First-principles data

Crystal & Space group & Case & measured & Method & Remark & Result \\
\hline
AlCo₂Ti & P4/mmm, no. 123 & +2% biaxial strain in the (001) plane & - & GGA-PBE & doubtful & energy relative to the unstrained cell 6.986 meV/atom \\
Au₂GePbSe₄ & I-4, no. 82 & - & - & GGA-PBEsol & - & density 7.433 g/cm³; mean distance to the nearest neighbour 2.526 Å; lattice constant a 5.915 Å; lattice constant c 12.64 Å; mean distance from the Au site to its 4 nearest neighbours 2.598 Å \\
Fe3Co2Mn & P-3m1 & - & - & GGA-PBE & - & density of states within about 0.2 eV of the Fermi level 0.914 states/eV per atom; spin polarisation near the Fermi level 30.72 %; largest spin moment on one atom 2.637 μB \\
N₅RuTa₄ & P-6m2, no. 187 & - & - & r²SCAN & - & volume 11 Å³ per atom \\
Ga₄SSeTe₂ & P3m1, no. 156 & - & - & PBE+D4 & doubtful: it includes the strain energy of another functional's geometry & formation energy -0.4 eV per atom \\
Cd₂MgO₃ & P3m1, no. 156 & - & - & GGA-PBE & - & volume 15 Å³ per atom \\
MgO₆Zn₅ & P3m1, no. 156 & +2% biaxial strain in the (0001) plane & - & PET-OMat-S (machine-learned potential) & - & volume 13 Å³ per atom \\
GeSi3 & P2/m & - & - & PET-OMAD-S (machine-learned potential) & - & bulk modulus 82 GPa \\
Al7Ga2P3As6 & Cm & -4.5% uniaxial strain along [100] & - & HSE06@PBE & - & computed smallest direct gap 2.307 eV \\
C₆Si₅Sn & P3m1, no. 156 & - & - & GGA-PBE & - & hole mass (harmonic mean over directions) 0.569 m_e \\
Mo₂SSe₃ & P2/m, no. 10 & - & - & r2SCAN+D3(BJ) & - & volume 20 Å³ per atom \\
c-HfO₂ & - & - & HfO2 (monoclinic, P21/c): formation enthalpy = -1144.7 kJ/mol (298 K) & GGA-PBEsol & doubtful: it includes the strain energy of another functional's geometry & formation energy -3.6 eV per atom \\
AlC₂Hf & R-3m, no. 166 & - & - & GGA-PBE & - & lattice constant a 3.231 Å; lattice constant c 15.04 Å; density 8.412 g/cm³; mean distance to the nearest neighbour 2.233 Å; shortest distance from Al to its first shell of neighbours 2.219 Å; longest distance from Al to its first shell of neighbours 2.219 Å \\
ClNPt₂ & P-4m2, no. 115 & -0.8% biaxial strain in the (001) plane & - & PET-OMat-S (machine-learned potential) & - & volume 16 Å³ per atom \\
AlIn3N4 & Cm & - & - & HSE06@PBE & - & computed smallest direct gap 1.347 eV \\
AsAuCs₂I₆ & I4/mmm, no. 139 & - & - & GGA-PBEsol & - & lattice constant a 8.115 Å; lattice constant c 11.50 Å; density 5.698 g/cm³; mean distance to the nearest neighbour 3.103 Å \\
MnTi2ZrO6 & R3 & - & - & LDA & doubtful & density of states within about 0.2 eV of the Fermi level 0.298 states/eV per atom; spin polarisation near the Fermi level -68.28 %; largest spin moment on one atom 4.168 μB \\
orthorhombic Br₃CsPb & - & +1.2% biaxial strain in the (001) plane & - & PBE0 & - & computed smallest direct gap 4.522 eV \\
HfO₄Ti & Pc, no. 7 & - & - & GGA-PBEsol & - & computed smallest direct gap 2.449 eV \\
O₉SnSr₃Zr₂ & P4/mmm, no. 123 & at 4 GPa & - & r²SCAN & - & electron effective mass 0.44 electron masses \\
Al4PAs3 & Pmm2 & +1% biaxial strain in the (001) plane & - & LDA & doubtful & electron effective mass 0.30 electron masses \\
In2GaAlS6 & R3 & - & - & SevenNet-l3i5 (machine-learned potential) & - & elastic constant C44 16.46 GPa; Poisson's ratio (Hill average) 0.361; longitudinal speed of sound in a polycrystal 5.212 km/s; transverse speed of sound in a polycrystal 2.431 km/s; elastic Debye temperature 297.8 K \\
Ge₂S₂SeSn₂Te & Pm, no. 6 & +0.8% uniaxial strain along [001] & - & PBE0@PBE & - & computed band gap 1.3 eV \\
GeSi & Amm2, no. 38 & +1.2% biaxial strain in the (100) plane & - & Tersoff (force field) & - & lowest optical phonon at the zone centre (negative if imaginary) 126.0 cm⁻¹ \\